Calculated properties

At the hybrid DFT (HSE06) level, vacant O site near the boundary between non-crystalline Al2O3 and non-crystalline In3GaZn2O8 (1.3 Å into the amorphous Al2O3 from interface 1) (remark: one site in one model; shallow levels aren't counted; a nearby site is lower; a lower state of another sort isn't counted; a lower structure may be missing) shows a stable charge across the gap of amorphous In3GaZn2O8 of 2 e.
According to HISS, H_i point defect near the interface of a-HfO2 on a-In3GaZn2O8 (1.7 Å into the amorphous HfO2 from interface 1, bonded to 1 O at charge +1, bonded to 1 In + 1 Zn at charge -1) (remark: one site in one model; shallow levels aren't counted) has a stable charge across the gap of amorphous In3GaZn2O8 of 1 e.